N12 predicts that Sn on the In site (SnIn) in Ag7In in Fm-3m (site fraction 1/4) has an average DOS within approximately ±0.4 eV of the Fermi level of 0.247 states/eV per atom.

HSE06 gives Mg on the Ag site (Mg_{Ag}) in Ag3VS3Se in R3m (site fraction 1/12) a calculated largest gap near EF of 1.398 eV, a calculated occupied-unoccupied gap of 1.398 eV, a cell spin magnetic moment of 1 μ_B and a maximum local spin moment of 1.003 μ_B.

r2SCAN predicts that a neutral Mg-on-Pd antisite (site 1 of 4) in MgPd9Cu2 in P4/mmm (48-atom cell) has a mean radial shift ⟨Δr⟩ of the defect's first neighbours (negative if inward) of 0.005 Å and a greatest distance moved by any host atom of 0.116 Å.

LDA gives Cs4HF2Br in Pmmm (remark: doubtful: the cell and its end members may not have kept one structure) an energy relative to the composition-weighted average of Cs4H3Br and Cs4F3Br in their Pmmm forms of 26.41 meV per atom.

PBEsol gives neutral antisite Sc on the Zn sublattice (ScZn) in ScPtZn in Cmcm (36-atom cell, chemical potentials of the pure elements) a defect formation energy of 0.1 eV.

WC predicts that the (100) surface of Rb2KTcO4 in I-4 (15.8 Å film) (remark: doubtful: it includes the strain energy of another functional's geometry) has a surface energy γ of 0.3 J/m².

vdW-DF2 gives the Au5Zn2Al2 (001) surface in C2/m (20.7 Å thick film) an E_vac − EF of 4.7 eV.

v2-sregTM gives a neutral C monovacancy (VC) (next to 1 Ge and 3 Sn) in SnGe3C2 in P3m1 (supercell size: 24 atoms) an average DOS within approximately ±0.4 eV of the Fermi level of 0.228 states/eV per atom.

PBEsol gives spodumene (LiAlSi2O6) a formation enthalpy of -2.9 eV per atom. Measurements on LiAlSi2O6 (C2/c) find a formation enthalpy of -730.1 kcal/mol (α spodumene, 298 K).

TASK gives the (100) surface of In2Al3P2As3 in Imm2 (8.1 Å film) an EA of 3.5 eV.

MACE-MPA-0+D3(BJ) (machine-learned potential) predicts that Rb6BiAsS8 in P-43m has a formation enthalpy of -0.9 eV per atom.

HSE06 gives neutral antisite S on the Se sublattice (SSe) (site 2 of 3) in WMoSSe3 in Pmm2 (supercell size: 48 atoms) a calculated largest gap near EF of 1.540 eV and a calculated occupied-unoccupied gap of 1.540 eV.

r2SCAN gives a neutral Zr monovacancy (VZr) (next to 3 C and 3 N) in Hf3Zr3C4N2 in P-3m1 (supercell size: 36 atoms) an average DOS within approximately ±0.4 eV of the Fermi level of 0.138 states/eV per atom.

LDA+U predicts that Hg on the Ga site (HgGa) in delafossite CuGaO2 (dopant: Hg, 14.3%) has a cell spin magnetic moment of 1 μ_B and a maximum local spin moment of 0.129 μ_B.

SevenNet-0 (machine-learned potential) gives the Y2RhZn6 (11-20) surface in P-3m1 (11.1 Å thick film) a surface energy γ of 1.0 J/m².

optB86b-vdW gives the (010) surface of YB2C in Pbam (10.2 Å film) an E_vac − EF of 3.4 eV.